Crystal; System; Method; Remark; Mean energy change of the reaction on going from zero to this coverage [eV]
β-Si₃N₄(101̄0) with 4.5 NH₂ per nm² and 4.5 NH per nm², after exchanging 4.5 NH₂ per nm² for Cl; reaction NH2(surface) + 1/2 Cl2(g) → Cl(surface) + 1/2 N2(g) + H2(g), periodic surface cell, 1.32 nm² in area; HSE06//r²SCAN+rVV10; not checked against measurements; -0.05
OH-terminated a-Al₂O₃ (rearranged) after substitution of Cl for 3.6 OH per nm²; reaction OH(surface) + 1/2 Cl2(g) → Cl(surface) + 1/2 O2(g) + 1/2 H2(g), periodic surface cell, 1.11 nm² in area; r²SCAN+rVV10; "not checked against measurements; a rebuilt layer, which a real surface needn't reach; one patch of a glass that a learned potential made"; 1.38